Computed values

Compound	Space group	Case	Method	Remark	Isotropic hyperfine constant a(²⁹Si) [MHz]	²⁹Si anisotropic hyperfine parameter b (with A∥ = a + 2b) [MHz]
4H-SiC	P63mc	Be on Si's site next to interstitial O, 4H polytype, charge -1, spin 1/2, on the quasi-cubic site of Si, about Cs symmetry, nucleus: Si with 1 O at 1.67 Å and 3 C at 1.83 to 1.87 Å, 2.49 Å from the atom with the most spin	hybrid DFT (HSE06)	the isotropic part lacks core polarization	-47.7	-2.25